CuAu-I ordered As₂GaIn, Si-H pair (Si_In–Hᵢ), In and Ga in alternate (001) planes (the real alloy is mostly random), charge 0, Cs symmetry | PBEsol at r2SCAN's lattice | H–Si bond length at the defect (64-site supercell, single k-point) 1.547 Å